Benchmark for G-phase Ti6Co16Si7

Lattice constant a. In the lab it is 11.201 Å (Mg6Cu16Si7 type) and 11.232 Å (Th6Mn23 type (G phase)). Calculations give 11.1 Å with PBE.